First-principles data

Na$_5$TlSn$_3$ in P2$_1$/c, 119Sn Mössbauer spectrum by r²SCAN -> mean isomer shift δ with respect to CaSnO$_3$ or SnO$_2$ 2.23 mm/s
LaAgSn$_2$ in Cmcm, 119Sn Mössbauer spectrum by r²SCAN -> mean isomer shift δ with respect to CaSnO$_3$ or SnO$_2$ 1.91 mm/s
La$_2$Cu$_3$Sn$_6$ in Cmcm, 119Sn Mössbauer spectrum by r²SCAN -> mean isomer shift δ with respect to CaSnO$_3$ or SnO$_2$ 2.02 mm/s
Ti$_2$Ir$_3$Sn$_2$ in R3m, 119Sn Mössbauer spectrum by r²SCAN -> mean isomer shift δ with respect to CaSnO$_3$ or SnO$_2$ 1.27 mm/s
Ni$_{12}$Sn$_3$Bi in P4/mmm, 119Sn Mössbauer spectrum by r²SCAN -> mean isomer shift δ with respect to CaSnO$_3$ or SnO$_2$ 1.39 mm/s
Ti$_3$NbSn$_2$N$_2$ in P3m1, 119Sn Mössbauer spectrum by r²SCAN -> mean isomer shift δ with respect to CaSnO$_3$ or SnO$_2$ 2.00 mm/s
GaSn$_2$Bi in R3m, 119Sn Mössbauer spectrum by r2SCAN+rVV10 -> mean isomer shift δ with respect to CaSnO$_3$ or SnO$_2$ 2.62 mm/s
LiSn$_2$As$_3$ in Cc, 119Sn Mössbauer spectrum by r2SCAN+rVV10 -> mean isomer shift δ with respect to CaSnO$_3$ or SnO$_2$ 1.80 mm/s